Simulation summary

Crystal & Space group & Method & Result \\
\hline
MgTi₃N & Pm3̄m & DFT (r2SCAN) & unscreened Drude plasma frequency ħω_p 3.25 eV; lowest bulk plasmon energy 14.56 eV; solar absorptance of an opaque sample 46 %; T_lum (film thickness 10 nm) 23 %; interband ε_2 averaged over 800–2500 nm 28 \\
MnBO₃ & R3̄ & r2SCAN+U & hole effective mass in the ab plane 1.3 m_e; c-axis hole effective mass 1.9 m_e \\
TlZnInF₆ & Imma & DFT (r2SCAN) & E_hull 24 meV atom⁻¹; energy of cohesion 3.79 eV per atom; crystallographic density D_x 5.31 g/cc; SOC-corrected formation energy -2.519 eV per atom \\
Sc₂(SO₃)₃ & P6₃/m & DFT (r2SCAN) & hole effective mass in the ab plane 7.3 m_e; c-axis hole effective mass 43 m_e \\
ordered Ba₀.₇₅Sr₀.₂₅SnO₃ & Pmmm & r2SCAN shifted to the HSE06 gap & zero-frequency electronic refractive index 1.97; electronic contribution to the dielectric constant 3.89; n at 589 nm 2.02; static electronic birefringence 0.001; birefringence at 589 nm 0.001; photon energy at which the direct absorption coefficient reaches 1 μm⁻¹ 3.25 eV \\
Li₂MnHfS₄ & P2/m & DFT (r2SCAN) & total magnetic moment per atom 0.00 μB per atom \\
C₁₈H₁₆N₄Pt & C2/c & r2SCAN+rVV10 & cohesive energy with SOC 5.15 eV per atom \\
FeSb₃(PO₄)₆ & R3 & r2SCAN+U & hole effective density of states (Nv) at room temperature 8.5e+20 per cm³; valence-band separation E_v1 − E_v2 within the VBM spin channel 0.00 eV; splitting between the highest spin-up and highest spin-down valence states 0.01 eV \\